Computed values

Within r2SCAN meta-GGA, a sheet of Mo2TeSSe2 is found to have a mean NN distance of 2.499 Å, a separation of the outermost nuclei along the surface normal of 3.857 Å, a lattice parameter a of 6.654 Å, a cell parameter along the b axis of 11.55 Å, an average distance from S to its 3 nearest neighbors of 2.404 Å and an average distance from Te to its 3 nearest neighbors of 2.722 Å.